DFT results

[HSE06] an O vacancy near the interface of HfO2 on GaN(0001), 3.5 Å into the amorphous HfO2 from interface 2, the N face, (000-1), of GaN against HfO2, at a site bonded to 4 Hf (remark: one site in one model; shallow levels aren't counted; includes a wider rearrangement of the stack; a nearby site is lower; a lower state of another sort isn't counted; a lower structure may be missing): charge state stable throughout the band gap of GaN = 2 e
[HISS] an N vacancy with added O near the interface of Al2SiO5 on GaN(0001), 1.5 Å into the GaN from interface 1, the Ga face, (0001), of GaN against Al2SiO5 (remark: one site in one model; shallow levels aren't counted): charge state stable throughout the band gap of GaN = 1 e
[r2SCAN] Ca on Ga's site with added H near the interface of Si3N4 on the polar faces of GaN, 3.0 Å into the GaN from interface 1, the Ga face, (0001), of GaN against Si3N4 (remark: one site in one model; shallow levels aren't counted; its depth differs with its charge): charge state stable throughout the band gap of GaN = 0.00 e